DFT results

1. amorphous InGaZnO4 generated with a cooling rate of 270 K/ps, O atom (bonded to 1 In and 3 Zn; 3.65 Å from the defect) at an O vacancy holding one H (charge +1; as H on metal; the missing O was bonded to 2 In and 2 Zn; nearest metals Zn at 1.7 Å, Zn at 2.0 Å, In at 2.1 Å, In at 3.0 Å and In at 3.5 Å): r²SCAN (remark: not checked against measurements; a learned potential made the glass; without the cell's charged background, about 0.2 eV higher per unit of positive charge; with the core hole its sign may differ) initial-state O 1s core-level binding energy shift relative to the O average in the defect-free film -0.01 eV, initial-state contribution to the O 1s binding energy shift, referenced to the same atom with no defect present -0.14 eV